| formula | symmetry | theory | calculated bandgap energy [eV] |
|---|---|---|---|
| ZrIrSn | P-62m, hexagonal | DFT (PBEsol) | 0.00 |
| InGe2SbTe5 | P3m1, trigonal | HSE06 with spin-orbit coupling | 0.27 |
| imiterite (Ag2HgS2) | P21/c | DD-r²SCANH with spin-orbit coupling | 1.52 |
| AgCuI2 | I-42d | HSE06 hybrid DFT | 2.40 |
| K5P3O10 | C2/c | DD-r²SCANH | 9.16 |
| Y16Bi15CrO48 | P1 | r2SCAN meta-GGA | 2.41 |
| Zn2SnS4 | I-42m, tetragonal | r²SCAN+rVV10 | 2.13 |
| alumotantite (AlTaO4) | - | HSE06 hybrid DFT | 5.01 |
| Sr6BiAl(BO3)6 | R-3, rhombohedral | DD-r²SCANH with spin-orbit coupling | 5.94 |
| ordered Hg0.4375Cd0.0625Zn0.5S | P1, triclinic | r²SCANh | 1.50 |
| Bi3ScO6 | R-3 | DD-RSH-CAM with spin-orbit coupling | 3.82 |
| Ba16O15S | Im-3m, cubic | r²SCAN0 | 4.24 |